| compound | symmetry | functional | result | experiment |
|---|---|---|---|---|
| K<sub>2</sub>PbSnO<sub>3</sub> | R3m | r2SCAN | E<sub>form</sub> -1.48 eV atom⁻¹ | - |
| PdBi<sub>2</sub> | I4/mmm | r2SCAN | minimum over directions of the r2SCAN phonon-limited resistivity ρ at 300 K 37.72 uOhm cm; resistivity anisotropy ρ<sub>max</sub>/ρ<sub>min</sub> (r2SCAN) 1.23; phonon-limited resistivity at 77 K from the Ziman formula (r2SCAN) 9.73 uOhm cm; phonon-limited (1/ρ)(dρ/dT) at T = 300 K from r2SCAN 0.34 % per K; Drude relaxation time at 300 K 3.1 fs; ħω_p (r²SCAN) 6.27 eV | - |
| PbSb2O6-type calcium metaantimonate | P-31m | r2SCAN | calculated band gap 3.62 eV | band gap = 3.6 eV (layered structure) |
| Zr<sub>5</sub>Si<sub>3</sub>B | P6<sub>3</sub>/mcm | PBEsol, quasi-harmonic to first order | mean linear thermal expansivity at 300 K calculated with the PBEsol functional 6.7 10⁻⁶/K; linear thermal expansivity α averaged from 300 K to 1000 K using the PBEsol functional 7.3 10⁻⁶/K; thermodynamic Gruneisen parameter γ<sub>th</sub> from PBEsol at T = 300 K 1.34; thermal pressure coefficient αK_T at 300 K (PBEsol) 2.92 MPa/K | - |